Crystal; Space group; Functional; Result; observed
Ne; Pm-3n; RS-DDH; computed lowest direct bandgap 20.87 eV; Ne (solid, Fm-3m): band gap = 21.4 eV (single crystal)
NaK2OI; P4/mmm, no. 123; HSE06; "lattice parameter a 5.457 Å; cell parameter along the c axis 4.588 Å; mass per unit volume 2.966 g/cm3; mean NN distance 2.722 Å"; -
Mg2Rb2H4ClF; I4/mmm, no. 139; PET-MAD-S 1.6 (machine-learned potential); "G_Hill 27.60 GPa; polycrystalline Young's modulus (Hill) 67.06 GPa; maximum phonon frequency at Γ (simulation cell) 1018 cm⁻¹; Poisson's ratio from the Hill-averaged bulk and shear moduli 0.215; isotropic aggregate VP 5.152 km/s; shear sound speed (polycrystalline) 3.104 km/s"; -
IrCsTe2; R-3m, no. 166; HSE06; computed lowest direct bandgap 1.605 eV; -